First-principles data

According to r²SCAN+D4, Ba4SrO5 (I4/m) has a hole mass (harmonic mean over directions) of 0.988 m_e.
At the mBJ level, MgTlBi (F-43m) (remark: doubtful) shows a hole mass (harmonic mean over directions) of 0.150 m_e.